Calculated properties

[r²SCAN] Fe3AuO (Cmcm): elastic stiffness constant C44 = 36.2 GPa, elastic stiffness constant C55 = 43.2 GPa, elastic stiffness constant C66 = 68.0 GPa
[r²SCAN] Sr2UO5 (P2_1/c): elastic stiffness constant C44 = 33.0 GPa, elastic stiffness constant C55 = 24.0 GPa, elastic stiffness constant C66 = 48.3 GPa, elastic stiffness constant C15 = 3.1 GPa, elastic stiffness constant C25 = -2.8 GPa, elastic stiffness constant C35 = -0.4 GPa
[r²SCAN] Ca2MnGe2 (C2/m): elastic stiffness constant C44 = 43.8 GPa, elastic stiffness constant C55 = 48.5 GPa, elastic stiffness constant C66 = 48.7 GPa, elastic stiffness constant C15 = -3.2 GPa, elastic stiffness constant C25 = 4.3 GPa, elastic stiffness constant C35 = -4.2 GPa
[r²SCAN] Y2TiIr4Si3 (P-4m2): elastic stiffness constant C11 = 263 GPa, elastic stiffness constant C12 = 155 GPa, elastic stiffness constant C13 = 142 GPa, elastic stiffness constant C33 = 268 GPa, elastic stiffness constant C44 = 59.0 GPa, elastic stiffness constant C66 = 104 GPa
[r2SCAN+rVV10] Sr2MgP2 (Ibam): elastic stiffness constant C11 = 61.4 GPa, elastic stiffness constant C12 = 48.6 GPa, elastic stiffness constant C13 = 33.2 GPa, elastic stiffness constant C22 = 96.8 GPa, elastic stiffness constant C23 = 23.1 GPa, elastic stiffness constant C33 = 94.1 GPa
[r2SCAN+rVV10] ordered SnSe0.5S1.5 (Cm): elastic stiffness constant C46 = -15.1 GPa
[r2SCAN+rVV10] Ag5AsSe4 (P1): elastic stiffness constant C45 = 2.8 GPa, elastic stiffness constant C46 = 4.2 GPa, elastic stiffness constant C56 = -1.7 GPa
[r²SCAN] Co5Al6 (Immm): elastic stiffness constant C44 = 114 GPa, elastic stiffness constant C55 = 88.0 GPa, elastic stiffness constant C66 = 119 GPa
[r²SCAN] Sr3Co3N5 (P-1): elastic stiffness constant C24 = -6.5 GPa, elastic stiffness constant C25 = -3.4 GPa, elastic stiffness constant C26 = 12.9 GPa, elastic stiffness constant C34 = 2.7 GPa, elastic stiffness constant C35 = -16.9 GPa, elastic stiffness constant C36 = 3.8 GPa
[r²SCAN] ordered Ba0.5Ca0.5PtSn2 (Amm2): elastic stiffness constant C44 = 18.5 GPa, elastic stiffness constant C55 = 16.2 GPa, elastic stiffness constant C66 = 53.3 GPa
[r²SCAN] Sc2Ir6B (Fm-3m): elastic stiffness constant C11 = 441 GPa, elastic stiffness constant C12 = 183 GPa, elastic stiffness constant C44 = 152 GPa
[r2SCAN+U] CrV5(PO4)6 (P1): elastic stiffness constant C44 = 62.1 GPa, elastic stiffness constant C55 = 45.6 GPa, elastic stiffness constant C66 = 54.7 GPa, elastic stiffness constant C14 = -8.9 GPa, elastic stiffness constant C15 = -7.8 GPa, elastic stiffness constant C16 = -11.4 GPa
[r²SCAN] ordered BaMg0.5Zn2.5 (P1): elastic stiffness constant C45 = 0.5 GPa, elastic stiffness constant C46 = -3.7 GPa, elastic stiffness constant C56 = -0.7 GPa
[r²SCAN] Sr2AlO4 (I4/mmm): elastic stiffness constant C11 = 202 GPa, elastic stiffness constant C12 = 83.3 GPa, elastic stiffness constant C13 = 82.5 GPa, elastic stiffness constant C33 = 231 GPa, elastic stiffness constant C44 = 52.3 GPa, elastic stiffness constant C66 = 94.8 GPa
[r2SCAN+rVV10] C20H12Ag2O4 (C2/c): elastic stiffness constant C46 = 1.6 GPa
[r2SCAN+rVV10] Y4PdTe2Se (P2/m): elastic stiffness constant C44 = 48.2 GPa, elastic stiffness constant C55 = 42.6 GPa, elastic stiffness constant C66 = 35.4 GPa, elastic stiffness constant C15 = -15.2 GPa, elastic stiffness constant C25 = 21.2 GPa, elastic stiffness constant C35 = -0.9 GPa
[r²SCAN] TbPtGe2 (Immm): elastic stiffness constant C11 = 206 GPa, elastic stiffness constant C12 = 61.5 GPa, elastic stiffness constant C13 = 98.6 GPa, elastic stiffness constant C22 = 254 GPa, elastic stiffness constant C23 = 75.6 GPa, elastic stiffness constant C33 = 187 GPa
[r²SCAN] ScPdAgZn (F-43m): elastic stiffness constant C11 = 135 GPa, elastic stiffness constant C12 = 107 GPa, elastic stiffness constant C44 = 47.9 GPa
[r²SCAN] CrNi7 (Fm-3m): elastic stiffness constant C11 = 285 GPa, elastic stiffness constant C12 = 160 GPa, elastic stiffness constant C44 = 144 GPa
[r²SCAN] VCoB (P-62m): elastic stiffness constant C11 = 516 GPa, elastic stiffness constant C12 = 125 GPa, elastic stiffness constant C13 = 196 GPa, elastic stiffness constant C33 = 418 GPa, elastic stiffness constant C44 = 237 GPa
[r²SCAN] TiRh2Al8 (Immm): elastic stiffness constant C44 = 89.1 GPa, elastic stiffness constant C55 = 116 GPa, elastic stiffness constant C66 = 95.8 GPa
[r²SCAN] cubic La2O3 (Ia-3): elastic stiffness constant C11 = 164 GPa, elastic stiffness constant C12 = 95.7 GPa, elastic stiffness constant C44 = 49.3 GPa
[r²SCAN] Sr2Au6Si3 (P-62m): elastic stiffness constant C11 = 140 GPa, elastic stiffness constant C12 = 74.2 GPa, elastic stiffness constant C13 = 48.9 GPa, elastic stiffness constant C33 = 128 GPa, elastic stiffness constant C44 = 16.6 GPa
[r2SCAN+rVV10] C12H24CdN10O10 (P-1): elastic stiffness constant C45 = -6.2 GPa, elastic stiffness constant C46 = 0.9 GPa, elastic stiffness constant C56 = -2.1 GPa